First-principles data

- Sr4HfO6 (strontium hafnium oxide) in No. 167: r2SCAN with spin-orbit coupling relative weight of the Rashba component in the r2SCAN conduction-band-edge spin texture 0.00 %, valley splitting at the valence band maximum (r2SCAN) 0.000 meV
- KZnSb in P63/mmc: r2SCAN with spin-orbit coupling relative weight of the Rashba component in the r2SCAN conduction-band-edge spin texture 0.00 %, valley splitting at the valence band maximum (r2SCAN) 0.000 meV
- La17YBi6O36 (lanthanum yttrium bismuth oxide) in No. 1: r2SCAN with spin-orbit coupling relative weight of the Rashba component in the r2SCAN conduction-band-edge spin texture 0.00 %, valley splitting at the valence band maximum (r2SCAN) 0.000 meV
- CdBe4Te5 (cadmium beryllium telluride) in No. 119: r2SCAN with spin-orbit coupling relative weight of the Rashba component in the r2SCAN conduction-band-edge spin texture 0.00 %, valley splitting at the valence band maximum (r2SCAN) 0.000 meV
- Tl3HgBr5 (thallium mercury bromide) in No. 140: r2SCAN with spin-orbit coupling relative weight of the Rashba component in the r2SCAN conduction-band-edge spin texture 0.00 %, valley splitting at the valence band maximum (r2SCAN) 0.000 meV
- LiGa3As2Te2 in No. 115: r2SCAN with spin-orbit coupling relative weight of the Rashba component in the r2SCAN conduction-band-edge spin texture 97 %, proportion of conduction band edge spin polarization along one axis, r2SCAN meta-GGA 67 %, r2SCAN overall share of conduction-band-edge spins along a single axis 50 %, valley splitting at the valence band maximum (r2SCAN) 0.000 meV
- Pb2ZrTiO6 (lead zirconium titanium oxide) in No. 99: r2SCAN with spin-orbit coupling relative weight of the Rashba component in the r2SCAN conduction-band-edge spin texture 100 %, proportion of conduction band edge spin polarization along one axis, r2SCAN meta-GGA 50 %, r2SCAN overall share of conduction-band-edge spins along a single axis 50 %, valley splitting at the valence band maximum (r2SCAN) 0.000 meV
- BaGa2Se4 (barium gallium selenide) in No. 66: r2SCAN with spin-orbit coupling relative weight of the Rashba component in the r2SCAN conduction-band-edge spin texture 0.00 %, valley splitting at the valence band maximum (r2SCAN) 0.000 meV
- BaAl2Te4 in P4/nbm: r2SCAN with spin-orbit coupling relative weight of the Rashba component in the r2SCAN conduction-band-edge spin texture 0.00 %, valley splitting at the valence band maximum (r2SCAN) 0.000 meV
- PbYCuS3 (lead yttrium copper sulfide) in No. 62: r2SCAN with spin-orbit coupling relative weight of the Rashba component in the r2SCAN conduction-band-edge spin texture 0.00 %, valley splitting at the valence band maximum (r2SCAN) 0.000 meV
- SrCu2O2 (strontium copper oxide) in No. 141: r2SCAN with spin-orbit coupling relative weight of the Rashba component in the r2SCAN conduction-band-edge spin texture 0.00 %, valley splitting at the valence band maximum (r2SCAN) 0.000 meV